Task: estimate the the RPA on a reaction (on r2SCAN's orbitals) result for Ti2MoCd (space group P4/mmm).
Answer: energy given off on taking up H2 by the RPA 1.20 eV per molecule

Task: estimate the the RPA on a reaction (on r2SCAN's orbitals) result for Zr8Ru3Zn (space group P422) (reaction: uptake_H2).
Answer: energy given off on taking up H2 by the RPA 2.47 eV per molecule

Q: What does the RPA on a reaction (on r2SCAN's orbitals) give for Ti2Si (space group I4/mcm)?
A: The energy given off on taking up H2 by the RPA is 1.51 eV per molecule.